First-principles data

YGdO3 (P3m1, #156); MACE-MPA-0 (machine-learned potential); volume: 14.1 A^3/atom